We ran r²SCAN+D3(BJ) on an atomically thin sheet of SnZnSe2 (#186) (2-layer slab) and found that its average distance from each atom to its closest neighbor is 2.546 angstrom, its out-of-plane distance between the outermost atoms is 12.92 angstrom and its mean layer spacing is 8.058 angstrom.
When the (100) surface plane of UAs2 (uranium diarsenide) (#129) (9.8 Å thin film) is calculated with DFT (PBEsol), the average distance from each atom to its closest neighbor is 2.750 angstrom, the z_max − z_min of the slab's atomic positions is 7.792 angstrom and the smallest interatomic separation is 2.715 angstrom.